First-principles data

BiInSeS₂ (Pnma) by HSE06 → computed electronic band gap 2.19 eV
Ge₂SeS (Pmc2₁), (010) surface by the study of adsorption in HSE06 (starting from r2SCAN+rVV10's structures) (remark: at this coverage) → HSE06-calculated hydrogen adsorption energy ΔE_H 1.16 eV